Formula  Space group  Case  Method  Remark  Mean distance to the nearest neighbour [Å]  Distance between the film's outermost nuclei [Å]  Shortest distance between two atoms [Å]
KMnF₃ (potassium manganese fluoride)  P2₁/m  (001) surface, 8.8 Å film  DFT-PBEsol  not the ground state  2.144  7.884  1.929
intermetallic Ni₂Cu (001) surface  I4₁/amd  20.9 Å film  DFT-r2SCAN  -  2.448  19.31  2.395
intermetallic LaIr (101̄0) surface  P6₃/mmc  11.5 Å film  DFT-r2SCAN  -  2.858  9.857  2.746
Ta₂RuN₃ (tantalum ruthenium nitride)  P6̄2m  (101̄0) surface, 17.7 Å film  DFT-r2SCAN  -  2.037  16.98  1.943